Simulation summary

Task: estimate the r2SCAN with HSE06 band edges result for C on the P site in magnesium phosphide (MgP2) (P43212, No. 96) (Wyckoff position 8b at (0.02, 0.02, 0.63)).
Answer: free-to-bound emission linewidth at room temperature (electron capture in charge state 0) 0.34 eV

Task: estimate the DD-RSH-CAM result for an O monovacancy in MgCaGe2O6 (C2/c, No. 15) (Wyck. 8f, x/a = 0.14, y/b = 0.26, z/c = 0.66) (remark: further charges may be stable).
Answer: (2+/0) thermodynamic transition level above the valence band edge 4.21 eV and (2+/0) thermodynamic transition level below the conduction band edge 2.94 eV

Task: estimate the r²SCAN result for the (10-11) surface of Ba5Ga2Al3Sn (P-6m2) (ending in Al over Ba).
Answer: WF 2.2 eV

Q: What does r²SCAN give for a (100)-oriented surface of CeIr2 intermetallic (Fd-3m, No. 227) (terminated by half a layer of Ce, with 2 Ir beneath)?
A: The displacement of surface cerium atoms away from the middle of the slab is -0.24 Å.

Task: estimate the r²SCAN result for the (101) surface of BaLa2PtO5 (P4/mbm) (ending in La over 2 O, from the bulk band edges).
Answer: conduction band minimum below the vacuum level 1.1 eV

Q: What does r²SCAN give for a self-trapped hole in β-molybdenum disilicide (remark: no self-trapped carrier was found)?
A: The polaron binding energy is 0.00 eV.

Q: What does r²SCAN give for a (110)-oriented Co2La3B2N3 surface (I4/mmm, No. 139) (terminated by half a layer of Co, with La3B2N3 beneath)?
A: The surface energy σ is 1.1 J m⁻².

Q: What does HSE06 give for Cl on the O site next to Na on the Cu site in cuprite (cuprous oxide)?
A: The metastable (+/0) thermodynamic transition level above the valence band edge is 1.27 eV and the metastable (+/0) thermodynamic transition level below the conduction band edge is 0.76 eV.

Task: estimate the HSE06 result for Al on the Si site next to B on the Si site in β-silicon carbide (remark: shallow levels aren't counted).
Answer: maximum stable defect charge q 0 e and lowest stable q -2 e

Q: What does r²SCAN give for a (001)-oriented surface of barium magnesium silicide (BaMgSi) (Pnma, No. 62) (Ba-terminated, with Si beneath) (remark: The ionisation energy lies outside the usual range, so it may be wrong)?
A: The energy of the lowest unoccupied surface state below the CBM is 0.22 eV and the tensile surface stress τ averaged over in-plane directions is 0.1 N/m.

Q: What does r²SCAN give for a (10-10)-oriented surface of LaPtIn intermetallic (P-62m, No. 189) (terminated by half a layer of LaPtIn, with In beneath)?
A: The surface energy σ is 1.2 J m⁻².

Task: estimate the HSE06 result for Hf on Na's site in Na2HfSi2O7 (P-1) (site 2i at 0.26 0.15 0.51).
Answer: (3+/2+) thermodynamic transition level above the valence band edge 4.20 eV, (3+/2+) thermodynamic transition level below the conduction band edge 2.28 eV, (2+/+) thermodynamic transition level above the valence band edge 5.03 eV, (2+/+) thermodynamic transition level below the conduction band edge 1.45 eV, (+/0) thermodynamic transition level above the valence band edge 5.54 eV and (+/0) thermodynamic transition level below the conduction band edge 0.94 eV

Task: estimate the r2SCAN+U result for a (11-20)-oriented surface of cobalt gallium chromium oxide (CoGaCr2O6) (R3, No. 146) (O-terminated, with 2 O beneath, from the bulk band edges).
Answer: conduction band minimum below the vacuum level 4.5 eV

Task: estimate the r²SCAN result for Ga27As26N (P1, No. 1).
Answer: volume 22 A^3/atom

Task: estimate the r²SCAN result for grossite calcium dialuminate.
Answer: E above hull 52 meV atom⁻¹, cohesive energy (E_coh) 6.30 eV/atom and crystallographic density D_x 2.91 g/cm^3
Experimentally, CaAl4O7 (C2/c) has a density of 2.91 g/cm³ (printed as relative density).

Q: What does r²SCAN give for the (112) surface of Sr3AlO4F (I4/mcm) (ending in half a plane of Sr4O2 over 2 O, from the bulk band edges)?
A: The ionization potential is 3.0 eV.

Task: estimate the r2SCAN+rVV10 result for a self-trapped hole in magnesium cadmium telluride (Mg3CdTe4) (P-43m, No. 215) (remark: no self-trapped carrier was found).
Answer: polaron binding energy 0.00 eV

Q: What does HSE06 give for a S-on-Ge antisite defect in Ge4Se3S (P-1, No. 2) (Wyckoff site 2i, x = 0.24, y = 0.87, z = 0.38)?
A: The (0/2-) thermodynamic transition level above the valence band edge is 0.68 eV and the (0/2-) thermodynamic transition level below the conduction band edge is 0.79 eV.

Q: What does r²SCAN give for the (100) surface of Co21Ge2B6 (Fm-3m) (ending in 2 Ge over B)?
A: The WF is 4.7 eV.

Task: estimate the r2SCAN with HSE06 band edges result for Li on the Cd site in Cd2SO6H2 (C2/c, No. 15) (growth conditions giving the lowest defect formation energy) (remark: further charges may be stable).
Answer: E_form at the VBM (q = +1) 2.52 eV, E_form at the VBM (q = 0) 1.86 eV and E_form at the VBM (q = -1) 3.47 eV

Q: What does r²SCAN give for a (11-1)-oriented Mg3PdO8B2 surface (C2/m, No. 12) (O-terminated, with 2 O beneath, from the bulk band edges)?
A: The conduction band minimum below the vacuum level is 4.9 eV.

Q: What does r²SCAN give for a (001)-oriented Sr2O2F2 surface (C2/m, No. 12) (F-terminated, with Sr beneath, from the bulk band edges)?
A: The conduction band minimum below the vacuum level is 1.4 eV.

Q: What does r²SCAN give for a (110)-oriented A15 Mo3Ge surface (Pm-3n, No. 223) (terminated by half a layer of Ge, with Mo beneath)?
A: The surface energy σ is 2.5 J m⁻².

Task: estimate the r²SCAN result for a random alloy of Ti0.875Zr0.125O2 (Pbca, No. 61).
Answer: avg. NN spacing (Ti–O) 1.97 Å and avg. NN spacing (Zr–O) 2.08 Å

Task: estimate the r²SCAN result for a (001)-oriented surface of NiBi2 intermetallic (C2/m, No. 12) (Bi-terminated, with Bi and Ni beneath).
Answer: WF 4.0 eV

Q: What does r2SCAN with HSE06 band edges give for Ho on the Pd site in palladium(II) selenide (P42/mbc, No. 135) (8g position, fractional coordinates 0.11, 0.61, 0.25, growth environment where the defect forms most readily) (remark: further charges may be stable)?
A: The E_form at the VBM (q = +1) is 0.19 eV and the E_form at the VBM (q = 0) is 1.09 eV.

Q: What does r²SCAN give for a (101)-oriented Rh2NdB2C surface (I4/mmm, No. 139) (Rh-terminated, with B beneath and, on the other side, Nd-terminated, with Rh beneath)?
A: The avg. surface energy γ_s is 2.21 J m⁻² and the mean surface stress (f_xx + f_yy)/2 (tension positive) is 1.5 N/m.

Q: What does DD-RSH-CAM give for a Sr monovacancy in Mg3SrSiN4 (I41/a, No. 88)?
A: The (-/2-) thermodynamic transition level above the valence band edge is 1.16 eV and the (-/2-) thermodynamic transition level below the conduction band edge is 3.25 eV.

Task: estimate the r2SCAN+rVV10 result for a (101)-oriented C3H4KN3OS3 surface (P-1, No. 2) (KH-terminated, with 2 O, S, H and KC6H6N5S2 beneath).
Answer: computed band gap at the surface 2.49 eV

Q: What does HSE06 give for a (100)-oriented murdochite-type MnMg6O8 surface (Mg2MnO4-terminated, with O beneath, from the bulk band edges)?
A: The conduction band minimum below the vacuum level is 2.5 eV.

Q: What does r2SCAN+rVV10 with HSE06 band edges give for Ca on K's site in C12H16CaK2N12O16 (C2/m) (remark: further charges may be stable)?
A: The number of unpaired spins in charge state +1 is 0.00 and the number of unpaired spins in charge state 0 is 1.

Q: What does HSE06 give for F on the O site next to Nb on the Hf site in monoclinic hafnium oxide?
A: The pair binding energy (positive = bound) for (F(O)-Nb(Hf))[2+] formed from F(O)[+] + Nb(Hf)[+] is -0.34 eV, the pair binding energy (positive = bound) for (F(O)-Nb(Hf))[+] formed from F(O)[+] + Nb(Hf)[0] is 0.02 eV and the pair binding energy (positive = bound) for (F(O)-Nb(Hf))[0] formed from F(O)[+] + Nb(Hf)[-] is 0.45 eV.